r2SCAN, Reuss's bound at 300 K run on Mg₉Na₇Sr₈ in R3̄m, rhombohedral finished: bulk modulus in the Reuss approximation at T = 300 K from the r2SCAN meta-GGA = 15.8 GPa
r2SCAN+rVV10 run on (111) MnTaTe surface in F4̄3m, cubic, spin-unpolarized (remark: may be polar) finished: surface energy = 2.03 J/m^2